DFT results

| formula | space group | case | theory | remark | result |
|---|---|---|---|---|---|
| RuCp2 adsorbed on bare Si0.5Ge0.5(100), with buckled dimers (p(2×2)) | - | coverage 0.82 per nm², intact | HSE06-D3//r²SCAN+rVV10 | the same calculation in r2SCAN+rVV10 missed its lab check; partly dissociated, with a bond stretched by over 18%; one random arrangement of the alloy | E_ads (negative for stable adsorption) -1.82 eV |
| amorphous InGaZnO4 | - | random atom, defect-free | r²SCAN ΔSCF | not checked against measurements; a learned potential made the glass | site-averaged O 1s CLS in 1 In + 1 Ga + 2 Zn coordination (7 sites, site BE minus mean O BE in the defect-free film) 0.03 eV; ΔEB(Zn 2p) relative to the Zn average in the defect-free film (mean of 16 sites) -0.09 eV; XPS binding-energy shift of Zn 2p from the zinc average in the defect-free film (lowest value among 16 sites) -0.52 eV; highest of 16 site-resolved zinc 2p binding-energy shifts, with the zinc mean in the defect-free film taken as zero 0.63 eV; 1σ scatter in ΔEB(Zn 2p) over 16 sites 0.32 eV; site-averaged Zn 2p CLS in 4-fold oxygen coordination (10 sites, site BE minus mean Zn BE in the defect-free film) -0.08 eV |
| the reaction RhF6* + AlCl2* → RhF5* + AlCl2F* on Al/Rh-terminated RhAl(110) | - | - | RPBE//rev-vdW-DF2 | this method puts whole depositions too far uphill | reaction energy with each species adsorbed separately -3.75 eV |
| corundum (aluminium oxide) | - | Au substituting for Al (Au_Al) | r2SCAN meta-GGA | this charge state isn't settled | nearest-neighbour distance dNN of Au (neighbour: O), charge +1 1.98 Å; displacement of Au from the lattice site in charge state +1 0.02 Å; nearest-neighbour distance dNN of Au (neighbour: O), charge -1 2.05 Å; displacement of Au from the lattice site in charge state -1 0.29 Å; nearest-neighbour distance dNN of Au (neighbour: O), charge -2 2.08 Å; displacement of Au from the lattice site in charge state -2 0.69 Å |
| clean Pt(110) surface | - | removal of one surface atom as Pt(g), 0.87 nm² cell | RPBE//r²SCAN+rVV10 | not checked against measurements; an upper bound; its electronic state is in doubt; r2SCAN+rVV10's magnetism here may be an artefact | E_removal (easiest site found, any ligands from the surface) 4.68 eV |
| amorphous mixed oxide of indium, gallium and zinc in the atomic proportions 5:1:6 | - | nearest metal to an H on metal at interstitial H (charge -1) | r2SCAN meta-GGA | such values missed their lab check; a learned potential made the glass; some sites include a lasting rearrangement of the glass; most sites probably have a lower form | mean absolute ⁶⁷Zn quadrupolar coupling constant C_Q over 9 sites where that atom is Zn 20.0 MHz; lowest absolute value of C_Q(⁶⁷Zn) across 9 Zn-occupied sites 9.2 MHz; highest absolute value of C_Q(⁶⁷Zn) across 9 Zn-occupied sites 29.4 MHz; standard deviation (1σ) of the magnitude of the ⁶⁷Zn quadrupolar coupling constant C_Q over 9 Zn sites 7.5 MHz |
| amorphous In-Ga-Zn oxide (In:Ga:Zn = 2:1:3) | - | O atom (bonded to 1 Ga and 2 Zn; to 2 Ga and 1 Zn without the defect; 1.61 Å from the defect) at interstitial H (charge -1; as a hydroxyl; nearest metals Ga at 2.4 Å, Zn at 2.5 Å, Zn at 2.5 Å, In at 2.5 Å and Zn at 2.6 Å) | HSE06 on r²SCAN geometries | such values missed their lab check; a learned potential made the glass; it may ionize in a larger cell; metals trap two of the electrons, and in HSE06 such forms are almost never as stable as charge +1; includes a lasting rearrangement of the glass | nuclear quadrupole coupling constant C_Q of ¹⁷O 3.71 MHz |
| surface reaction HCOOH(ads) → CHOH(ads) + O(ads) on Ru(0001) precovered with 1.3 ethylcyclopentadienyl groups per nm² | - | 1.59 nm² cell | harmonic transition-state theory on RPBE//rev-vdW-DF2 | any barrier to entering the layer is left out | log₁₀ of the reaction probability per gas-surface collision at 300 °C, without blocking by the layer -12.5 |
| cubic Y2O3 | Ia-3 | N on O's site, charge 0, spin 1/2, about C1 symmetry | HSE06 hybrid DFT | - | total nitrogen spin population 0.86 electrons; total oxygen spin population 0.10 electrons; total yttrium spin population 0.03 electrons |
| tricarbonyl(2,3-dimethylbutadiene)ruthenium adsorbed on diamond(100)-(2×1), with one H on each dimer atom | - | coverage 0.99 per nm², intact | r²SCAN+rVV10 | not checked against measurements | E_ads (negative for stable adsorption) -0.56 eV |
| clean Cu(111) surface | - | surface Cu atom (bonded to 9 Cu, and to 2 Si of the adsorbate; 0.1 Å above the adsorbate-free surface's top heavy atom; one of 2 alike) beside intact adsorbed Si3H8, coverage 1.14 per nm² | r²SCAN ΔSCF on r²SCAN+rVV10 geometries | its lab check passed, but had no case like this; partly dissociated, with a bond stretched by over 18% | EB(Cu 2p3/2) (EF = 0, calibrated to one experimental line) 933.43 eV; Cu 2p3/2 BE shift from the substrate signal 0.62 eV; Cu 2p3/2 CLS in the initial-state approximation, relative to the substrate peak 0.85 eV; core-hole screening contribution to the Cu 2p3/2 BE shift relative to the substrate signal -0.23 eV |
| amorphous Si3N4 surface with 4.3 NH2 nm⁻² and 4.3 NH nm⁻² | - | reaction N-H* + HfCp(NMe2)3 → N-Hf(C5H5)(NMe2)2* + HNMe2 (HfCp(NMe2)3 = (cyclopentadienyl)tris(dimethylamido)hafnium) at a full inhibitor layer of 2,2,6,6-tetramethyl-3,5-heptanedione (enol) (bound by Hthd + NH2* → C11H19O2* + NH3; 1.7 per nm²), 1.16 nm² cell, gas at 10 Pa | transition-state theory on HSE06-D3(BJ)//r²SCAN+rVV10 | not checked against measurements; from a constrained structure, not a true saddle; its edge-sharing tetrahedra may be unusually reactive; one patch of a glass that a learned potential made; the slab has a lower form; with estimated vibrations | Arrhenius activation energy of the reaction from the adsorbed state at 250 °C 7.27 eV; decadic logarithm of the rate coefficient in s⁻¹ for reaction out of the adsorbed state at 250 °C -59.0; log10 of the reactive sticking coefficient at 250 °C -72.0 |